First-principles data

- Hg2Be2SeTe3 (No. 156), +0.8% biaxial strain in the (10-10) plane: r2SCAN-L elastic strain energy 0.896 meV/atom, avg. in-plane stress (+ = tension) 0.692 GPa
- CsSbTe2 (No. 160), +2.4% shear strain between [0001] and [11-20]: DFT (PBEsol) elastic strain energy 1.194 meV/atom, shear stress τ 0.414 GPa
- Hg5SSeTe3 (No. 160), +1.6% biaxial strain in the (0001) plane: Stillinger-Weber (force field) elastic strain energy 3.768 meV/atom, avg. in-plane stress (+ = tension) 1.222 GPa
- InB3N2P2 (Pmm2), -3% biaxial strain in the (010) plane: r2SCAN+rVV10 elastic strain energy 52.20 meV/atom, avg. in-plane stress (+ = tension) -20.96 GPa
- Cd2Hg2ZnSe5 (No. 119), +1% uniaxial strain along [001]: PET-OMAD-S (machine-learned potential) elastic strain energy 0.219 meV/atom, longitudinal stress in uniaxial tension (+) or compression (−) 0.264 GPa
- SnGe5SeTe5 (Cm), +3% uniaxial strain along [001]: PET-OMat-S (machine-learned potential) (remark: doubtful: the cells may differ in a second way, such as a distortion that only some of them made, so their differences needn't come from the stated change) elastic strain energy 2.110 meV/atom, longitudinal stress in uniaxial tension (+) or compression (−) -0.898 GPa
- tetragonal PdS, -1.2% uniaxial strain along [100]: SevenNet-l3i5 (machine-learned potential) elastic strain energy 0.479 meV/atom, longitudinal stress in uniaxial tension (+) or compression (−) -0.712 GPa
- InAl3Sb2As2 (No. 160), -2.25% biaxial strain in the (0001) plane, other dimensions held: DFT (PBEsol) elastic strain energy 12.25 meV/atom, avg. in-plane stress (+ = tension) -3.262 GPa
- Co4Cu5Ni (No. 10), -0.8% uniaxial strain along [100]: PET-OMat-S (machine-learned potential) elastic strain energy 0.404 meV/atom, longitudinal stress in uniaxial tension (+) or compression (−) -1.408 GPa
- In2GaS (No. 63), -1% biaxial strain in the (010) plane: DFT (PBEsol) (remark: doubtful) elastic strain energy 1.564 meV/atom
- CuCdGe2As4 (No. 82), -2.4% biaxial strain in the (001) plane: DFT (PBEsol) elastic strain energy 6.195 meV/atom, avg. in-plane stress (+ = tension) -1.881 GPa
- ScU3Cu8Si8 (No. 107), +3% biaxial strain in the (001) plane: MACE-MPA-0 (machine-learned potential) elastic strain energy 10.40 meV/atom, avg. in-plane stress (+ = tension) 3.505 GPa
- In3Al2PSb4 (No. 8), +3% shear strain between [010] and [001]: DFT (PBEsol) elastic strain energy 1.930 meV/atom, shear stress τ 0.686 GPa
- VCoGe (No. 62), -2.4% biaxial strain in the (001) plane, other dimensions held: DFT (PBEsol) elastic strain energy 22.40 meV/atom, avg. in-plane stress (+ = tension) -12.53 GPa
- Ti2Ag5 (No. 139), +1.5% uniaxial strain along [100], other dimensions held: EAM (force field) elastic strain energy 1.715 meV/atom, longitudinal stress in uniaxial tension (+) or compression (−) 1.987 GPa
- V (Im-3m), -2% biaxial strain in the (111) plane: MACE-MPA-0 (machine-learned potential) elastic strain energy 2.180 meV/atom, avg. in-plane stress (+ = tension) -1.720 GPa
- gamma-CuTi-type TiAg, -1.6% uniaxial strain along [110]: DFT (PBEsol) elastic strain energy 0.932 meV/atom, longitudinal stress in uniaxial tension (+) or compression (−) -1.127 GPa
- SnPt2S4Se2 (No. 156), +0.75% biaxial strain in the (0001) plane: rev-vdW-DF2 elastic strain energy 1.194 meV/atom, avg. in-plane stress (+ = tension) 1.238 GPa
- Nb3Si2 (No. 127), -1% biaxial strain in the (110) plane: PET-OMat-S (machine-learned potential) elastic strain energy 3.297 meV/atom, avg. in-plane stress (+ = tension) -3.331 GPa
- Co3Pt4Cu5 (P3m1), +0.75% uniaxial strain along [11-20]: PET-OMat-S (machine-learned potential) elastic strain energy 0.506 meV/atom, longitudinal stress in uniaxial tension (+) or compression (−) 1.638 GPa
- Si2H7NS (Cc), +1.5% biaxial strain in the (001) plane, other dimensions held: rVV10 elastic strain energy 0.660 meV/atom, avg. in-plane stress (+ = tension) 0.461 GPa
- 2H-CuAlO2, +1.5% biaxial strain in the (10-10) plane: rigid-ion Morse (force field) elastic strain energy 7.038 meV/atom, avg. in-plane stress (+ = tension) 7.358 GPa
- InGaPSb (P2221), +2% biaxial strain in the (001) plane: DFT (PBEsol) elastic strain energy 5.388 meV/atom, avg. in-plane stress (+ = tension) 1.613 GPa
- Sc5AlGaN7 (No. 160), -1.5% biaxial strain in the (0001) plane, other dimensions held: DFT (PBEsol) elastic strain energy 8.833 meV/atom, avg. in-plane stress (+ = tension) -8.931 GPa
- Sr2AuAsO6 (No. 12), +1.5% biaxial strain in the (010) plane: MACE-MPA-0 (machine-learned potential) elastic strain energy 3.257 meV/atom, avg. in-plane stress (+ = tension) 2.475 GPa
- MoNi7 (P-6m2), +1% biaxial strain in the (0001) plane: EAM (force field) elastic strain energy 2.561 meV/atom, avg. in-plane stress (+ = tension) 3.445 GPa
- Pd5Zn3 (No. 65), -3% biaxial strain in the (010) plane: PET-MAD-S 1.6 (machine-learned potential) elastic strain energy 18.45 meV/atom, avg. in-plane stress (+ = tension) -7.486 GPa
- Cd3SbBr3 (Pm-3m), -1.2% biaxial strain in the (111) plane: PET-MAD-S 1.6 (machine-learned potential) elastic strain energy 1.541 meV/atom, avg. in-plane stress (+ = tension) -0.736 GPa
- tetragonal TlInTe2, -3% biaxial strain in the (100) plane, other dimensions held: DFT (PBEsol) elastic strain energy 14.07 meV/atom, avg. in-plane stress (+ = tension) -2.523 GPa
- Zr2SiC (No. 194), +0.5% biaxial strain in the (0001) plane: MACE-MPA-0 (machine-learned potential) elastic strain energy 0.721 meV/atom, avg. in-plane stress (+ = tension) 1.411 GPa
- antiferrodistortive SrTiO3, +1.5% biaxial strain in the (110) plane, other dimensions held: rigid-ion Morse (force field) (remark: doubtful) elastic strain energy 6.117 meV/atom, avg. in-plane stress (+ = tension) 5.194 GPa
- Li2MgBr4 (No. 65), +1.6% uniaxial strain along [010], other dimensions held: SevenNet-0 (machine-learned potential) elastic strain energy 0.474 meV/atom, longitudinal stress in uniaxial tension (+) or compression (−) 0.378 GPa